First-principles data

r²SCAN predicts that a HfZrN(11-20) slab (P3m1) (thickness t = 14.5 Å) has a work function of 3.1 eV. r2SCAN+rVV10 predicts that a Ti<sub>4</sub>Ir<sub>2</sub>Co(10-11) slab (R-3m) (thickness t = 10.9 Å) (remark: doubtful) has a work function of 3.7 eV. GGA-PBEsol predicts that a MoRh<sub>2</sub>(100) slab (Pnma) (thickness t = 4.7 Å) has a work function of 4.9 eV. GGA-PBEsol predicts that a HfZrMoZn(110) slab (P4mm) (thickness t = 9.5 Å) has a work function of 4.4 eV.